Calculated properties

Formula, Space group, Theory, Remark, Calculated energy gap including spin-orbit interaction [eV]
NbPdNiTe₃, No. 11, DFT-HSE06, -, 0.00
PbPd2O4, I41/a, DFT-HSE06, -, 0.00
Sr3PdBi3, C2/m, r2SCAN+rVV10, -, 0.00
IrRhSr₂N₂, No. 47, DFT-r2SCAN, -, 0.00
Nb2PdTe6, C2/m, r2SCAN+rVV10, -, 0.00
Pb4Zr3TiO12, Pm, DFT-r2SCAN, -, 3.06
SnIn₂Au₂Ag₇, No. 44, DFT-r2SCAN, -, 0.00
KHPo, Pm, DFT-HSE06, -, 0.00
NbTaSc₂C₄, No. 10, DFT-HSE06, -, 0.00
Fe₄YSb₁₂, No. 204, DFT-r2SCAN, -, 0.00
GaIn₂Au₃, No. 15, DFT-r2SCAN, -, 0.00
Pd₂BiBa₃O₉, No. 15, DFT-HSE06, -, 0.00
PbPd₂Pr₂, No. 127, DFT-r2SCAN, 4f levels left out, 0.00
Al₂ZnAu₄Ag, No. 166, DFT-r2SCAN, -, 0.00
Cr₅Te₆, No. 163, DFT-r2SCAN, -, 0.00
PtAcP, No. 194, DFT-HSE06, -, 0.00
PtNi₃La₂Si₄, No. 115, DFT-r2SCAN, -, 0.00
Zn₆Au₅Ru, No. 65, DFT-r2SCAN, -, 0.00
Bi₄Zn₂Cu₂Sr₃, No. 164, r2SCAN+rVV10, -, 0.00
Au₂Y₆S, No. 14, DFT-r2SCAN, -, 0.00
Au₃CuGe, No. 11, DFT-r2SCAN, -, 0.00
Mn₂TaZr, No. 123, DFT-r2SCAN, -, 0.00
HfFe4Pd, F-43m, DFT-r2SCAN, -, 0.00
CaPd4Sn12, Im-3, DFT-r2SCAN, -, 0.00